Q: What does HSE06 ΔSCF on r2SCAN+rVV10 geometries give for an O atom (in C2H6AlO; bonded to H and Al; accepting an H bond from O) of the adsorbed product of the step O-AlEt2* + H2O → O-AlEt(OH)* + C2H6 (earlier: AlEt3 monomer binds at O-H and loses Et as C2H6) on hydroxylated α-Al2O3(0001) surface with 15.3 bridging OH groups per nm² (coverage 0.73 × 10¹⁴ cm⁻²) (remark: its lab check passed, but had no case like this; the product may have lower forms)?
A: The O 1s XPS binding energy referred to the vacuum level of the surface before adsorption and calibrated to a single measured peak is 535.81 eV and the O 1s core-level shift with respect to the substrate line is 1.65 eV.

Q: What does PBEsol ΔSCF on r2SCAN+rVV10 geometries give for a surface O atom (bonded to Si, and to Hf of the adsorbate; level with the adsorbate-free surface's top heavy atom) beside the adsorbed product of the step O-H* + HfCl4 → O-HfCl3* + HCl on amorphous SiO2 with 4.1 OH groups/nm² (coverage 0.69 × 10¹⁴ cm⁻²) (remark: its lab check passed, but had no case like this; one small patch, and a learned potential made the glass; the surface is metastable, as it has a lower form; the product may have lower forms)?
A: The O 1s XPS binding energy referred to the vacuum level of the surface before adsorption and calibrated to a single measured peak is 537.16 eV and the O 1s core-level shift with respect to the substrate line is -1.00 eV.

Q: What does r2SCAN ΔSCF on r2SCAN+rVV10 geometries give for a surface O atom (bonded to 2 H and Hf; donating an H bond to Cl, donating an H bond to O; 0.1 Å below the adsorbate-free surface's top heavy atom) beside intact adsorbed ZrCl4 on amorphous HfO2 with 6.7 OH groups/nm² (coverage 0.84 × 10¹⁴ cm⁻²) (remark: its lab check passed, but had no case like this; one small patch, and a learned potential made the glass; a bond of the surface opens)?
A: The O 1s XPS binding energy referred to the vacuum level of the surface before adsorption and calibrated to a single measured peak is 538.20 eV, the O 1s core-level shift with respect to the substrate line is 3.85 eV, the ΔBE_initial(O 1s) vs. substrate peak is 2.02 eV and the O 1s final-state shift vs. the substrate line is 1.83 eV.